Simulation summary

rhombohedral magnesium iridium oxide (Mg3IrO6) in R-3, neutral iridium vacancy defect, 3a site (0, 0, 0), Ir-rich conditions by r²SCAN => formation energy 9.0 eV